First-principles data

formula	symmetry	system	theory	remark	result
β-Si₃N₄	-	vacancy-Si pair (VN–SiN), N sites: CN = 3 to Si, d_avg = 1.73 Å, and CN = 3 to Si, d_avg = 1.74 Å, M = 0 μB (q = +2), 1 μB (q = +1), metastable at q = +2	HISS	such values missed their lab check	relaxation energy (charge +2, from the geometry of charge +1) 1.10 eV; Huang Rhys factor (charge +2, from the geometry of charge +1) 25; effective phonon energy (charge +2, along the +2/+1 configuration coordinate) 39 meV; relaxation energy (charge +1, from the geometry of charge +2) 1.20 eV; Huang Rhys factor (charge +1, from the geometry of charge +2) 24; effective phonon energy (charge +1, along the +2/+1 configuration coordinate) 45 meV
baddeleyite-type HfO₂	-	Hg on the Hf site (HgHf), net magnetization 1 μB (q = -1), 0 μB (q = -2)	HSE06	such values missed their lab check	relaxation energy (charge -1, from the geometry of charge -2) 0.80 eV; Huang Rhys factor (charge -1, from the geometry of charge -2) 24; effective phonon energy (charge -1, along the -1/-2 configuration coordinate) 25 meV; relaxation energy (charge -2, from the geometry of charge -1) 0.97 eV; Huang Rhys factor (charge -2, from the geometry of charge -1) 31; effective phonon energy (charge -2, along the -1/-2 configuration coordinate) 25 meV
monoclinic Ga₂O₃	-	Cr on the Ga site (CrGa), on Ga bonded to 6 O at 2.00 Å on average, magnetization 1 μB per cell at charge +2 and 2 μB per cell at charge +1, not the lowest-energy form at charge +2	HSE06	may be a broken-symmetry spin state; such values missed their lab check	relaxation energy (charge +2, from the geometry of charge +1) 0.70 eV; Huang Rhys factor (charge +2, from the geometry of charge +1) 15; effective phonon energy (charge +2, along the +2/+1 configuration coordinate) 35 meV; relaxation energy (charge +1, from the geometry of charge +2) 1.44 eV; Huang Rhys factor (charge +1, from the geometry of charge +2) 34; effective phonon energy (charge +1, along the +2/+1 configuration coordinate) 38 meV
hexagonal La₂O₃	-	Mn on the La site (MnLa), net magnetization 2 μB (q = +2), 3 μB (q = +1)	r2SCAN	one charge is never the lowest (negative U); such values missed their lab check	relaxation energy (charge +2, from the geometry of charge +1) 1.21 eV; Huang Rhys factor (charge +2, from the geometry of charge +1) 34; effective phonon energy (charge +2, along the +2/+1 configuration coordinate) 31 meV; relaxation energy (charge +1, from the geometry of charge +2) 1.38 eV; Huang Rhys factor (charge +1, from the geometry of charge +2) 39; effective phonon energy (charge +1, along the +2/+1 configuration coordinate) 31 meV
4H-SiC	-	vacancy-P pair (VSi–PC), h site of C, k site of Si, net magnetization 1 μB in the -2 charge state and 0 μB in the -3 charge state, -3 charge state in a metastable structure	HISS	the same atoms are lower as another defect; such values missed their lab check	relaxation energy (charge -2, from the geometry of charge -3) 0.41 eV; Huang Rhys factor (charge -2, from the geometry of charge -3) 5.7; effective phonon energy (charge -2, along the -2/-3 configuration coordinate) 65 meV; relaxation energy (charge -3, from the geometry of charge -2) 0.41 eV; Huang Rhys factor (charge -3, from the geometry of charge -2) 5.6; effective phonon energy (charge -3, along the -2/-3 configuration coordinate) 67 meV
zinc-blende SiGe	-	Mn on the Si site (MnSi), ordered compound, not a random alloy, M_tot(q = -1) = 4 μB, M_tot(q = -2) = 5 μB	DD-r²SCAN	such values missed their lab check	relaxation energy (charge -1, from the geometry of charge -2) 0.08 eV; Huang Rhys factor (charge -1, from the geometry of charge -2) 5.6; effective phonon energy (charge -1, along the -1/-2 configuration coordinate) 14 meV; relaxation energy (charge -2, from the geometry of charge -1) 0.08 eV; Huang Rhys factor (charge -2, from the geometry of charge -1) 5.9; effective phonon energy (charge -2, along the -1/-2 configuration coordinate) 14 meV
baddeleyite (ZrO₂)	-	O vacancy (VO), on O bonded to 3 Zr at 2.09 Å on average, magnetization 1 μB per cell at charge +1 and 0 μB per cell at charge 0, not the lowest-energy form at charge 0	r2SCAN	such values missed their lab check	relaxation energy (charge +1, from the geometry of charge 0) 0.85 eV; Huang Rhys factor (charge +1, from the geometry of charge 0) 21; effective phonon energy (charge +1, along the +1/0 configuration coordinate) 32 meV; relaxation energy (charge 0, from the geometry of charge +1) 0.76 eV; Huang Rhys factor (charge 0, from the geometry of charge +1) 19; effective phonon energy (charge 0, along the +1/0 configuration coordinate) 30 meV
alpha-quartz SiO₂	P3₂21, no. 154	interstitial Pt atom (Ptᵢ), spin-polarized, total moment 1 μB at charge state -1 and 0 μB at charge state -2, not the lowest-energy structure but a metastable one at charge state -1	DD-r²SCAN	one charge is never the lowest (negative U); such values missed their lab check	relaxation energy (charge -1, from the geometry of charge -2) 1.01 eV; Huang Rhys factor (charge -1, from the geometry of charge -2) 40; effective phonon energy (charge -1, along the -1/-2 configuration coordinate) 18 meV; relaxation energy (charge -2, from the geometry of charge -1) 1.09 eV; Huang Rhys factor (charge -2, from the geometry of charge -1) 44; effective phonon energy (charge -2, along the -1/-2 configuration coordinate) 18 meV
InGaZnO₄	P2/m, no. 10	vacancy-vacancy pair (VO–VO), ordered cations, at the O sites with nearest neighbours 2 Ga + 2 Zn (d_avg = 1.99 Å) and 2 Ga + 2 Zn (d_avg = 1.99 Å), spin moment 1 μB in the +1 charge state and 0 μB in the 0 charge state, with the +1 state in a metastable geometry	HSE06	one charge is never the lowest (negative U); such values missed their lab check	relaxation energy (charge +1, from the geometry of charge 0) 1.05 eV; Huang Rhys factor (charge +1, from the geometry of charge 0) 63; effective phonon energy (charge +1, along the +1/0 configuration coordinate) 13 meV; relaxation energy (charge 0, from the geometry of charge +1) 1.05 eV; Huang Rhys factor (charge 0, from the geometry of charge +1) 56; effective phonon energy (charge 0, along the +1/0 configuration coordinate) 15 meV
wurtzite GaN	-	vacancy-Sc pair (VN–ScGa), net magnetization 1 μB (q = +2), 0 μB (q = +1)	HISS	such values missed their lab check	relaxation energy (charge +2, from the geometry of charge +1) 0.90 eV; Huang Rhys factor (charge +2, from the geometry of charge +1) 37; effective phonon energy (charge +2, along the +2/+1 configuration coordinate) 21 meV; relaxation energy (charge +1, from the geometry of charge +2) 0.97 eV; Huang Rhys factor (charge +1, from the geometry of charge +2) 36; effective phonon energy (charge +1, along the +2/+1 configuration coordinate) 24 meV
diamond cubic Si	Fd-3m, no. 227	H-Sb pair (Hᵢ–Sb_{Si}), net magnetization 0 μB (q = +2), 1 μB (q = +1)	r2SCAN	one charge is never the lowest (negative U); the pair isn't bound at some charges; such values missed their lab check	relaxation energy (charge +2, from the geometry of charge +1) 0.05 eV; Huang Rhys factor (charge +2, from the geometry of charge +1) 1.7; effective phonon energy (charge +2, along the +2/+1 configuration coordinate) 27 meV; relaxation energy (charge +1, from the geometry of charge +2) 0.05 eV; Huang Rhys factor (charge +1, from the geometry of charge +2) 1.7; effective phonon energy (charge +1, along the +2/+1 configuration coordinate) 29 meV
α-Al₂O₃	R-3c, no. 167	interstitial H atom (Hᵢ), net magnetization 0 μB (q = +1), 1 μB (q = 0)	HSE06	one charge is never the lowest (negative U); from an extrapolated curve; such values missed their lab check	relaxation energy (charge 0, from the geometry of charge +1) 4.33 eV